Calculated properties

At the r2SCAN+rVV10 level, the band of the Si-O stretch of OH bonded to Hf and Si (mixed with the torsion of OH bonded to Si; 2 modes per cell) at the reacting site before the step O-H* + O-Hf(OH)3* → (O)2Hf(OH)2* + H2O (earlier: HfCl4 binds at O-H and loses Cl as HCl, then H2O replaces the grafted group's Cl with OH, releasing HCl (three times)) on amorphous SiO2 with 4.1 OH per nm² (1.5 nm² cell) (remark: not checked against measurements; one small patch, and a learned potential made the glass) shows an infrared intensity (per cell, field normal to the surface) of 16 km/mol.
At the r2SCAN+rVV10 level, the band of the bend of CH bonded to two C and Hf (mixed with the C-C stretch of CH bonded to two C and Hf; the 3rd highest in wavenumber of 6 such; one mode per cell) at the reacting site after the step HfCp(NMe2)3 → Hf(C5H5)(NMe2)2* + NMe2* on bare Si(100), with buckled dimers (p(2×2)) (1.2 nm² cell) (remark: not checked against measurements; the product may have lower forms) shows an infrared intensity (per cell, field normal to the surface) of 0.2 km/mol.
According to PBEsol, the band of the antisymmetric Si-N stretch of N bonded to Hf and three Si (mixed with the skeletal bend at Si bonded to four N; the higher in wavenumber of 2 such; 4 modes per cell) at the reacting site after the step N-Hf(NH2)(NMe2)2* + NH3 → N-Hf(NH2)2(NMe2)* + HNMe2 (earlier: Hf(NMe2)4 binds at N-H and loses NMe2 as HNMe2, then NH3 replaces the grafted group's NMe2 with NH2, releasing HNMe2) on (0001) surface of β-Si3N4 bearing 6.0 NH2 and 6.0 NH per square nanometer (cell covering 1.5 square nanometres) (remark: not checked against measurements; another conformer than in r2SCAN+rVV10; the product may have lower forms; rough, from few k-points) has an infrared intensity (per cell, summed over both in-plane directions) of 1600 km/mol.
At the PBEsol level, the band of the rock of CH3 bonded to Si (mixed with the antisymmetric Si-C stretch of CH3 bonded to Si; the 3rd highest in wavenumber of 3 such; 3 modes per cell) at the reacting site after the step SiMe3Cl → SiMe3* + Cl* on bare (-111) surface of monoclinic HfO2 (cell covering 1.3 square nanometres) (remark: not checked against measurements; the product may have lower forms) shows an infrared intensity (per cell, field normal to the surface) of 1.0 km/mol.